Computed values

Crystal  Space group  Case  Theory  Result
NiPdGe2  P21/m  (010) surface plane, 3.5 Å slab  MACE-MPA-0 (machine-learned potential)  E_surf 0.89 J/m2
SnSi2  I-4m2  -  GGA-PBE  calculated widest band gap in the vicinity of the Fermi level 0.274 eV; calculated energy separation between the highest filled and lowest empty states 0.274 eV
trirutile lithium hexafluorotitanate  -  (001) surface plane, 13.4 Å slab  GGA-PBEsol  E_surf 0.25 J/m2
SnAuY  P63mc  -  GGA-PBEsol  DOS near E_F (about ±0.4 eV) 0.225 states/eV per atom